When the sodium protactinium tantalum nitride Na3Pa2TaN6 [C2/m, no. 12] is calculated with r2SCAN, the a-axis hole mass m_h,a is 0.97 m_e, the hole effective mass along the b axis is 1.4 m_e and the effective mass of holes along c* is 6.3 m_e.

We ran r2SCAN on the calcium nickel silicide CaNi4Si2 [I4/mcm, no. 140] and found that its g(E_F) is 0.44 per eV per atom.

When the thallium cerium chromium oxide TlCeCr2O8 [C2/m, no. 12] is calculated with r2SCAN+U, the energy above hull (E_hull) is 67 meV/atom and the density is 4.37 g/cc.

We ran r2SCAN on Sr3Mg9Zn2 intermetallic [Immm, no. 71] and found that its ⟨q_Bader⟩(Sr) is 1.26 e, its ⟨q_Bader⟩(Mg) is 0.26 e and its ⟨q_Bader⟩(Zn) is -3.07 e.

We ran r2SCAN on the silver copper chromium selenide AgCuCr4Se8 [F-43m, no. 216] and found that its ⟨q_Bader⟩(Ag) is 0.36 e, its ⟨q_Bader⟩(Cu) is 0.52 e, its ⟨q_Bader⟩(Cr) is 1.24 e and its ⟨q_Bader⟩(Se) is -0.73 e.

When the indium vanadium fluoride InVF3 [C2/m, no. 12] is calculated with r2SCAN+U+rVV10, the hole effective mass along the b axis is 2.0 m_e and the hole mass parallel to the c-axis is 10 m_e.

We ran r2SCAN on the magnesium tantalum nitride MgTa2N4 [Cmcm, no. 63] and found that its bulk elastic modulus is 218 GPa.

When Zr3Rh4 intermetallic [R-3, no. 148] is calculated with r2SCAN, the imaginary part of the interband dielectric function at 0.5 eV is 71, the imaginary part of the interband dielectric function at 0.75 eV is 51, the imaginary part of the interband dielectric function at 1 eV is 38, the imaginary part of the interband dielectric function at 1.25 eV is 33, the imaginary part of the interband dielectric function at 1.5 eV is 31 and the imaginary part of the interband dielectric function at 2 eV is 22.

When the lead nickel fluoride PbNi2F9 [C2, no. 5] is calculated with r2SCAN+U, the energy above hull (E_hull) is 59 meV/atom, the density is 5.45 g/cc and the formation energy with SOC is -1.992 eV/atom.

When CaLaAg2 intermetallic [Fm-3m, no. 225] is calculated with r2SCAN, the G is 19.9 GPa, the modulus of elasticity is 52.7 GPa, the Poisson's ratio ν is 0.32, the density is 6.22 g/cc, the bulk modulus is 50.2 GPa and the A_U is 0.15.

When Gd2SiO5 (gadolinium oxyorthosilicate) [C2/c, no. 15] is calculated with r2SCAN, the ⟨q_Bader⟩(Gd) is 2.21 e, the ⟨q_Bader⟩(Si) is 3.31 e and the ⟨q_Bader⟩(O) is -1.54 e.

When BaAsSe3 [Pna21, no. 33] is calculated with r2SCAN+rVV10, the ΔH_f is -1.00 eV/atom.

When Y2AgSn intermetallic [Amm2, no. 38] is calculated with r2SCAN, the bulk elastic modulus is 68 GPa.

We ran r2SCAN on BaCuZn intermetallic [P-6m2, no. 187] and found that its volume per atom is 26.4 Å^3/atom.

When ErPdAl intermetallic [P-62m, no. 189] is calculated with r2SCAN, the electron occupation of the 5d subshell per erbium atom is 2.1, the band center ε_5d − E_F of occupied Er states is -2.47 eV, the electron occupation of the 4d subshell per palladium atom is 9.3, the band center ε_4d − E_F of occupied Pd states is -3.81 eV, the electron occupation of the 3p subshell per aluminum atom is 2.3 and the band center ε_3p − E_F of occupied Al states is -2.68 eV.

When HfBi intermetallic [P213, no. 198] is calculated with r2SCAN, the computed energy band gap is 0.00 eV.

We ran r2SCAN+rVV10 on the lithium lead selenide Li2Pb3Se4 [C2/m, no. 12] and found that its m_h* (14° from c*) is 0.28 m_e, its hole effective mass along the b axis is 0.40 m_e and its hole band mass in a direction inclined at 14° to [100] is 0.45 m_e.

When ordered Hf1.5Zr0.5Ru [P4/mmm, no. 123] is calculated with r2SCAN, the average volume of hafnium atoms by Bader partitioning is 16.0 Å3, the average volume of zirconium atoms by Bader partitioning is 20.3 Å3 and the average volume of ruthenium atoms by Bader partitioning is 21.8 Å3.

We ran r2SCAN+rVV10 on YCuSnTe2Se [Cmcm] and found that its electron effective mass along b is 0.39 m_e, its electron effective mass along [100] is 0.45 m_e and its electron m* (∥ c) is 0.86 m_e.

When the potassium protactinium chloride K2PaCl6 [C2/m, no. 12] is calculated with r2SCAN+rVV10, the Pa–Cl nearest-neighbor distance is 2.64 Å and the K–Cl nearest-neighbor distance is 3.11 Å.

We ran r2SCAN on SrWON2 [Pca21, no. 29] and found that its electric field gradient V_zz at Sr is -2.82 ×10²¹ V/m², its quadrupole asymmetry parameter for strontium is 0.40, its magnitude of the Sr quadrupole coupling constant is 20.8 MHz, its highest pure quadrupole resonance frequency of strontium is 3.43 MHz, its electric field gradient V_zz at W is 14.1 ×10²¹ V/m² and its quadrupole asymmetry parameter for tungsten is 0.48.

When LaB3O6 (lanthanum metaborate) [C2/c, no. 15] is calculated with r2SCAN, the G is 56.4 GPa, the modulus of elasticity is 147 GPa, the Poisson's ratio ν is 0.31, the density is 4.20 g/cc, the bulk modulus is 119 GPa and the A_U is 2.8. In the lab, it shows a density of 4.219 g/cm³ (single crystal, calculated from X-ray cell).

We ran r2SCAN+U on the cesium manganese oxide CsMn4O8 [C2/m, no. 12] and found that its elastic stiffness C11 is 199 GPa, its elastic stiffness C12 is 44.4 GPa, its elastic stiffness C13 is 9.2 GPa, its elastic stiffness C22 is 228 GPa, its elastic stiffness C23 is 9.5 GPa and its elastic stiffness C33 is 51.8 GPa.

We ran r2SCAN on Sc3MnRh4 intermetallic [P4/mmm, no. 123] and found that its 3d-projected local density of states at the Fermi level per eV per scandium atom is 0.19, its 3d-projected local density of states at the Fermi level per eV per manganese atom is 0.16 and its 4d-projected local density of states at the Fermi level per eV per rhodium atom is 0.13.

We ran r2SCAN on La2MgPd3Ga4 intermetallic [P-4m2, no. 115] and found that its ω_p is 4.21 eV, its √⟨v_F²⟩ is 4.72 ×10⁵ m/s, its product of resistivity and mean free path is 13.9 ×10⁻¹⁶ Ω m², its minimum plasma frequency is 2.63 eV, its maximum plasma frequency is 4.81 eV and its resistivity × MFP along the best axis is 10.8 ×10⁻¹⁶ Ω m².

When quadruple perovskite SrCu3Ru4O12 is calculated with r2SCAN, the quadrupole asymmetry parameter for ruthenium is 0.00, the magnitude of the Ru quadrupole coupling constant is 2.69 MHz, the highest pure quadrupole resonance frequency of ruthenium is 0.808 MHz, the electric field gradient V_zz at O is -9.04 ×10²¹ V/m², the quadrupole asymmetry parameter for oxygen is 0.32 and the magnitude of the O quadrupole coupling constant is 5.60 MHz.

We ran r2SCAN on MgRuIn4 intermetallic [I4/mcm, no. 140] and found that its G is 15.3 GPa, its modulus of elasticity is 42.9 GPa, its Poisson's ratio ν is 0.40, its density is 7.46 g/cc, its bulk modulus is 72.2 GPa and its A_U is 2.0.

We ran r2SCAN shifted to the HSE06 gap on the mercury beryllium sulfide Hg3BeS4 [I-42m, no. 121] and found that its computed onset energy in excess of the band gap E_g is 0.03 eV, its optical absorption edge at 10 μm⁻¹ (direct transitions only) is 2.72 eV, its direct contribution to the absorption coefficient at 589 nm is 6.5 per μm and its ideal PCE at 0.5 μm absorber thickness (direct transitions only) is 31.7 %.

We ran r2SCAN+U+rVV10 on the potassium chromium chloride K5CrCl8 [Cmmm, no. 65] and found that its net magnetic moment μ is 0.21 μ_B/atom.

We ran r2SCAN+rVV10 on the zinc neptunium bromide ZnNpBr6 [P-31m, no. 162] and found that its volume per atom is 31.7 Å^3/atom.

We ran r2SCAN on the lithium gold germanide Li2AuGe [F-43m, no. 216] and found that its spectral position of the reflectivity minimum is 490 nm and its reflectivity at the dip wavelength is 9 %.

We ran r2SCAN+rVV10 shifted to the HSE06 gap on the gold indium telluride AuInTe2 [P-1, no. 2] and found that its long-wavelength index of refraction is 3.25, its electronic contribution to the dielectric constant is 10.6, its index of refraction n for 589 nm light is 4.07, its static electronic birefringence is 0.360, its birefringence value (Δn) at λ = 589 nm is 0.585 and its optical absorption edge at 1 μm⁻¹ (direct transitions only) is 1.24 eV. In experiments on AuInTe2 (amorphous), the refractive index is 3.8 (film, at 650 nm).